Simulation summary

diamond cubic Si (space group #227), gold substitutional paired with manganese at an interstitial site, charge state -1, total spin 5/2, approximate point group C3v
functional: r2SCAN on HSE06 geometries
remark: sensitive to the k-mesh
net spin on all the Au atoms: 0.06 electrons
net spin on all the Mn atoms: 3.84 electrons
net spin on all the Si atoms: 1.10 electrons